DFT results

[r2SCAN+rVV10] hydroxylated monoclinic HfO2(-111), with 2.3 terminal OH and 2.3 bridging OH per nm², band of the bend of OH bonded to two Hf (mixed with the antisymmetric Hf-O stretch of O bonded to three Hf; the 3rd highest in wavenumber of 5 such; one mode per cell) at the reacting site after the step O-HfCl3* + H2O → O-HfCl2(OH)* + HCl (earlier: HfCl4 binds at O-H and loses Cl as HCl), 1.3 nm² cell (remark: the product may have lower forms): share of the named motion in the band = 69 %
[r2SCAN+rVV10] amorphous SiO2 with 4.1 OH per nm², band of the bend of OH bonded to Si (mixed with the Si-O stretch of OH bonded to Si; motion of the slab's own bonds; the lower in wavenumber of 2 such; one mode per cell) at the reacting site before the step O-H* + O-SiH3* → (O)2SiH2* + H2 (earlier: SiH3(NiPr2) binds at O-H and loses NiPr2 as HNiPr2), 1.5 nm² cell (remark: one small patch, and a learned potential made the glass): share of the named motion in the band = 35 %
[r2SCAN+rVV10] fluorinated bixbyite In2O3(111), with 10.1 F per nm², band of the In-F stretch of F bonded to two In (4 modes per cell), 1.8 nm² surface cell (remark: one of several forms of this termination; noisy force constants; less sure, as it couples to atoms that were held): share of the named motion in the band = 59 %
[r2SCAN+rVV10] hydroxylated α-Al2O3(0001), with 15.3 bridging OH per nm², band of the skeletal bend at C bonded to three C (2 modes per cell) at the reacting site after the step O-H* + Hf(MeCp)2Me(OMe) → O-Hf(MeCp)2(OMe)* + CH4, 1.4 nm² cell (remark: the product may have lower forms): share of the named motion in the band = 29 %
[r2SCAN+rVV10] β-Si3N4(0001) (NH2: 6.0 nm⁻², NH: 6.0 nm⁻²), band of the twist of CH2 bonded to two C (one mode per cell) at the reacting site after the step N-H* + Si(nPr)Cl3 → N-Si(nPr)Cl2* + HCl, 1.5 nm² surface cell (remark: the product may have lower forms): share of the named motion in the band = 71 %
[r2SCAN+rVV10] OH/H-terminated Si(100)-(2×1) (one of each per dimer, all OH on the same side of the dimer row), band of the rock of CH3 bonded to N (mixed with the rock of CH3 bonded to C; the lower in wavenumber of 2 such; 4 modes per cell) at the reacting site after the step O-H* + Hf(NEtMe)4 → O-Hf(NEtMe)3* + HNEtMe, 1.2 nm² surface cell (remark: the product may have lower forms): share of the named motion in the band = 60 %
[r2SCAN+rVV10] uncovered (0001) face of ruthenium, band of the skeletal bend at C bonded to two C and N (mixed with the skeletal bend at CH bonded to two C and Ru; the 2nd highest in wavenumber of 3 such; one mode per cell) at the reacting site after the step aniline → NHPh* + H* (aniline dissociates at a bond to H), 1.0 nm² surface cell (remark: the product may have lower forms): share of the named motion in the band = 31 %
[r2SCAN+rVV10] Si0.5Ge0.5(100)-(2×1) at 1 ML H coverage (one H on each dimer atom), band of the Mo-Si stretch of Si bonded to two Ge, Mo and Si (mixed with the motion of the slab's own bonds; one mode per cell) at the reacting site after the step Si-H* + MoO2Cl2 → Si-MoO2Cl* + HCl, 1.2 nm² surface cell (remark: one random arrangement of the alloy; the product may have lower forms; less sure, as it couples to atoms that were held): share of the named motion in the band = 51 %
[r2SCAN+rVV10] H-passivated Ge(100)-2×1 surface made up of H–Ge–Ge–H dimers, band of the skeletal bend at N bonded to two C and Hf (mixed with the skeletal bend at Hf bonded to Ge and three N; the 2nd highest in wavenumber of 3 such; one mode per cell) at the reacting site after the step Ge-H* + Hf(NEtMe)4 → Ge-Hf(NEtMe)3* + HNEtMe, 1.3 nm² surface cell (remark: the product may have lower forms): share of the named motion in the band = 43 %
[r2SCAN+rVV10] AlN(10-10) with NH2 and H coadsorbed one per site on all first-layer Al and N atoms respectively, band of the rock of CH3 bonded to Si (mixed with the rock of NH2 bonded to Al; the 2nd highest in wavenumber of 3 such; 2 modes per cell) at the reacting site after the step N-H* + SiMe3(NMe2) → N-SiMe3* + HNMe2, 0.9 nm² surface cell (remark: the product may have lower forms): share of the named motion in the band = 54 %
[r2SCAN+rVV10] clean AlAs(110), band of the bend of AsH bonded to Al and C (mixed with the skeletal bend at C bonded to As and three C; the lower in wavenumber of 2 such; one mode per cell) at the reacting site after the step AsH2C(CH3)3(g) → AsHC(CH3)3* + H* (at two bonded surface atoms (bare Al and bare As)), 1.4 nm² cell (remark: the product may have lower forms): share of the named motion in the band = 64 %